Calculated properties

With MACE-MPA-0 (machine-learned potential), we obtain for Ru3Nb2Ta10 (#8) an incompressibility of 257 GPa. Calculations on carbon on the oxygen site (site 1 of 2) in Ta2MgO6 (#136) (1 of 24 replaced) with PBEsol yield a net μ_spin per cell of 2 μ_B and a maximum spin magnetic moment on a single atom of 1.001 μ_B. Calculations on a (100)-oriented surface of KHI2 (#140) (11.8 Å thick film) with PBEsol yield an electron affinity of 2.29 eV. With PET-OMat-S (machine-learned potential), we obtain for Be substituting for Sn in RuSn2 (I4/mcm) (1 in 16) a substitutional energy of 1.22 eV. Calculations on a (10-10)-oriented surface of InZnPd4Sc2 (#166) (3.9 Å thick film) with HSE06 yield a calculated Eg of 0.00 eV. With r²SCAN+SOC, we obtain for cadmium on the tantalum site in anti-CdI2-type Ta2C (1 of 18 replaced) (remark: doubtful: it includes the strain energy of another functional's geometry) a substitutional energy of 3.81 eV. Calculations on Y5La3S8 (#166) with vdW-DF3-opt1 yield a density of states within about 0.4 eV of the Fermi energy of 0.494 states/eV per atom. Calculations on potassium on the barium site in CuCa2SrBa (#10) (1 of 6 replaced) with HSE06 yield a density of states within about 0.4 eV of the Fermi energy of 0.836 states/eV per atom. With r²SCAN, we obtain for chromium on the ruthenium site in RuSrO3 (#140) (1 of 8 replaced) a spin polarization near the Fermi level of -44.47 %. With HSE06, we obtain for a (001)-oriented surface of PdPb2Cl6 (#14) (16.1 Å thick film) an electron affinity of 4.26 eV. With LAK, we obtain for antimony on the palladium site (site 2 of 2) in Pd3CaBa2O6 (#69) (1 of 6 replaced) a calculated widest gap in the density of states around EF of 1.220 eV and a calculated gap between the highest occupied and lowest unoccupied levels of 1.220 eV. Calculations on N substituting for O (next to 3 Nb) in TaNbO5 (P21/m) (10% N) with LDA (remark: doubtful: differences from other cells or methods may come from unequal k-meshes, smearings or other settings) yield a maximum spin magnetic moment on a single atom of 0.286 μ_B. With HSE06, we obtain for the (100) surface of YbNi2B2C (I4/mmm) (5.2 Å film) (remark: doubtful: it includes the strain energy of another functional's geometry) a γ_surf of 1.95 J/m^2. With r²SCAN, we obtain for barium on the strontium site (4-fold site) in InCuSr2O3S (#129) (1 of 8 replaced) a lattice constant a of 4.109 angstrom, a c of 15.68 angstrom, a ⟨d⟩ from the doped site to its 4 NNs of 2.708 angstrom and a relative change in mean atomic volume of 1.502 %. With vdW-DF-cx, we obtain for Zn2Ni3W (#123) a density of states within about 0.2 eV of the Fermi energy of 0.562 states/eV per atom. With TASK, we obtain for a thin film exposing the (110) face of InAgAuY (thickness: approx. 10 Å) a density of states within about 0.2 eV of the Fermi energy of 0.433 states/eV per atom.